compound, space group, functional, result, experiment
La3FeC3, Cmcm, DFT (r2SCAN), V/N 18.6 Å^3/atom, -
SrRhZnGe2, I-4m2, DFT (r2SCAN), minimum rhodium–germanium bond distance d_min 2.51 angstrom; minimum zinc–germanium bond distance d_min 2.51 angstrom; minimum strontium–germanium bond distance d_min 3.29 angstrom, -
C18H36N8O8S2, P-1, r2SCAN+rVV10 shifted to the HSE06 gap, lowest photon energy with direct absorption coefficient α_dir ≥ 1 μm⁻¹ 4.41 eV; computed optical absorption onset relative to E_g 0.02 eV; lowest photon energy with direct absorption coefficient α_dir ≥ 10 μm⁻¹ 4.41 eV; direct-transition absorption coefficient α(589 nm) 0.00 per μm; ideal solar cell efficiency for a 0.5 μm thick absorber with direct absorption only 0.0 %, -
NpSn2S4, Cmmm, hybrid DFT (HSE06), computed E_g (direct) 0.70 eV, -
La4GeBiTe2, P2/m, r2SCAN+rVV10, centroid of the occupied Te 5s PDOS (E_F = 0) -11.87 eV; Te 5p PDOS per atom integrated over occupied states 4.5; centroid of the occupied Te 5p PDOS (E_F = 0) -3.64 eV, -
Eu4PdPt3, Pmm2, DFT (r2SCAN), E_f -0.96 eV per atom, -
Rb2CuPu3O12, P-1, DFT (r2SCAN), energy above hull (E_hull) 71 meV per atom; energy of cohesion 4.95 eV per atom; crystal density 6.26 g/cm3; formation energy E_f calculated with spin–orbit coupling (SOC) -2.308 eV per atom, -
Hf3ZrCo, Cmmm, DFT (r2SCAN), ε_2^inter(3 eV) 15; ε_2^inter(5 eV) 8.7, -
Rb2LiNbS4, Fddd, r2SCAN+rVV10, E_f -1.41 eV per atom, -
LaGa2Br5, C2/c, r2SCAN+rVV10 shifted to the HSE06 gap, 589 nm refractive index for polarization 36° off the c-axis 2.17; index of refraction along b at a wavelength of 589 nm 2.20; refractive index at 589 nm for light polarized at 13° to a 2.29, -
Ba2MgBiSb, Cmc2_1, r2SCAN shifted to the HSE06 gap + spin-orbit coupling, refractive index n_a at 589 nm 3.96; index of refraction along b at a wavelength of 589 nm 3.94; refractive index for 589 nm light polarised parallel to the c-axis 3.93, -
Ca3CoC4, C2/m, DFT (r2SCAN), elastic tensor component C11 167 GPa; elastic tensor component C12 15.7 GPa; elastic tensor component C13 71.9 GPa; elastic tensor component C22 124 GPa; elastic tensor component C23 38.9 GPa; elastic tensor component C33 116 GPa, -
CaLa2ZrO6, R3, DFT (r2SCAN), V/N 15.0 Å^3/atom, -
TiFeZn4, F-43m, DFT (r2SCAN), reflectivity (450 nm) 45 %; reflectivity (550 nm) 59 %; reflectivity (633 nm) 66 %; reflectivity (650 nm) 67 %, -
UO3, Pm-3m, r2SCAN + spin-orbit coupling, VB split-off energy 1.83 eV; magnitude of the valence-band spin splitting 0.00 meV; valence-band spin-splitting strength α_v 0.00 eV Å; conduction band spin-splitting energy 0.00 meV; conduction-band spin-splitting coefficient α 0.00 eV Å, -
Cu2RhSeS2, C2/m, DFT (r2SCAN), product of resistivity and electron mean free path along the least favourable axis 130 ×10⁻¹⁶ Ω m², -
LaPtAg, Pmma, DFT (r2SCAN), "lightness in the CIE L*a*b* color space 73; CIELAB a* (+ red, − green) -1; b* coordinate in CIELAB colour space -2; chroma in the CIE L*a*b* colour space 2", -
K2La2Ti3O10, I4/mmm, r2SCAN shifted to the HSE06 gap, n_∞ 2.10; ε_inf 4.40; refractive index n (λ = 589 nm) 2.16; zero-frequency electronic birefringence Δn(0) 0.051; birefringence value (Δn) at λ = 589 nm 0.049; Abbe value 27, -
Tl3SCl, C2/m, r2SCAN+rVV10, computed energy band gap 0.36 eV, -
Ca2Pd4SbAs3, P-4m2, DFT (r2SCAN), unscreened free-carrier plasma energy ħω_p 4.02 eV; lowest plasmon excitation energy 14.20 eV; −ε_1/ε_2 at 633 nm 0.87; opaque-surface solar absorptance α_sol 39 %; T_vis of a 10 nm film 53 %; hyperbolic window width 0.00 eV, -
BaFeC, P4/nmm, r2SCAN+rVV10, "lightness in the CIE L*a*b* color space 73; CIELAB a* (+ red, − green) -1; b* coordinate in CIELAB colour space 15; chroma in the CIE L*a*b* colour space 15", -
UPu2N4, Pbam, DFT (r2SCAN), product of resistivity and electron mean free path along the least favourable axis 78.3 ×10⁻¹⁶ Ω m²; charge-current spin polarization P_j 100 %, -
Sr2Zn3Al2, C2/m, DFT (r2SCAN), plasma energy 4.31 eV; root-mean-square Fermi velocity 6.47 ×10⁵ m/s; ρλ 18.6 ×10⁻¹⁶ Ω m²; lowest Drude plasma frequency 3.23 eV; largest principal value of ω_p 4.83 eV; best-axis ρλ 15.2 ×10⁻¹⁶ Ω m², -
YTiPd6, P4/mmm, DFT (r2SCAN), Y 4d PDOS per atom integrated over occupied states 2.0; centroid of the occupied Y 4d PDOS (E_F = 0) -2.82 eV; Ti 3d PDOS per atom integrated over occupied states 2.6; centroid of the occupied Ti 3d PDOS (E_F = 0) -2.50 eV; Pd 4d PDOS per atom integrated over occupied states 9.3; centroid of the occupied Pd 4d PDOS (E_F = 0) -2.90 eV, -
RbMgInBr6, P-31c, hybrid DFT (HSE06), computed E_g (direct) 4.11 eV; computed E_g (with SOC) 3.95 eV; computed spin-orbit-corrected direct band-gap energy 3.95 eV, -
Cs4AgBi, C2/c, DFT (r2SCAN), Cs 5p PDOS per atom integrated over occupied states 6.0; band center ε_5p − E_VBM of occupied Cs states -10.31 eV; Ag 4d PDOS per atom integrated over occupied states 10; band center ε_4d − E_VBM of occupied Ag states -4.23 eV; Bi 6s PDOS per atom integrated over occupied states 1.9; band center ε_6s − E_VBM of occupied Bi states -9.09 eV, -
RhPd4Pt15, P4/mmm, DFT (r2SCAN), DOS at E_F with SOC 1.57 per eV per atom, -
Zn3In2O6, P1, DFT (r2SCAN), energy above hull (E_hull) 42 meV per atom; energy of cohesion 4.08 eV per atom; crystal density 6.26 g/cm3, -
cubic MnZrF6, Fm-3m, r2SCAN+U, mean Mn Bader volume 10.0 Å³; mean Zr Bader volume 9.9 Å³; mean F Bader volume 17.0 Å³, -
hexagonal K3Bi, P6_3/mmc, r2SCAN+rVV10, E_f -0.51 eV per atom, formation enthalpy = -226.4 kJ/mol
CrW2Te2Se4, Pc, r2SCAN+rVV10, E_f -0.46 eV per atom, -
Ba3CrO5, I4/mcm, hybrid DFT (HSE06), computed energy band gap 3.21 eV, -